Computed values

[PBEsol] GaZn4Si (Pmmm, No. 47): energy of formation = 0.12 eV per atom
[r2SCAN+D4] SiC2N4 (Pn-3m, No. 224), external pressure of 4 GPa: lowest optical phonon at the zone centre (negative if imaginary) = -167.2 cm⁻¹, mean electronic relative permittivity = 2.486, long-wavelength refractive index (mean over directions) = 1.577, birefringence (extraordinary less ordinary index) = 0.000